Simulation summary

ScFe3Si2 [No. 191] / r²SCAN / field gradient Vzz (Sc) 0.53 ×10²¹ V/m² / field gradient's asymmetry (Sc) 0.00 / quadrupole coupling size (Sc) 2.82 MHz / highest NQR line (Sc) 0.604 MHz / field gradient Vzz (Fe) -3.15 ×10²¹ V/m² / field gradient's asymmetry (Fe) 0.41
Mn4RhPd3 [No. 47] / r²SCAN / field gradient Vzz (Rh) 3.08 ×10²¹ V/m² / field gradient's asymmetry (Rh) 0.32